{"formula": "MoPt2-type WPt₂", "xc": "DFT-PBEsol", "remark": "not checked against measurements", "total Fermi surface area, summed over both spins [Å⁻²]": 35.0, "Fermi velocity averaged over the Fermi surface [×10⁵ m/s]": 6.53, "N(EF) [states/(eV atom)]": 0.563}